Calculated properties

1. RhH(PF3)4 adsorbed on Si-terminated MnP-type RhSi(011) (axes b < a < c) precovered with 5.1 I per nm², 1.58 nm² cell: rev-vdW-DF2 (remark: the search may have missed a lower arrangement of the layer) r_max(Rh–P), adsorbate-internal bonds 2.25 Å, r_max(F–P), adsorbate-internal bonds 1.58 Å, adsorbate Rh–H bond length 1.61 Å